CoAgAl$_{2}$ (Fm$\bar{3}$m)
functional: r²SCAN
lattice parameter a: 6.011 Å

chalcopyrite AgInSe2 (I-42d), Cr substituting for In, 1 in 8
functional: r²SCAN
lattice parameter a: 6.147 Å
lattice constant c: 11.69 Å
average bond length at the dopant site (4 nearest neighbors): 2.444 Å
ΔV$_{atom}$/V$_{atom}$: -1.708 %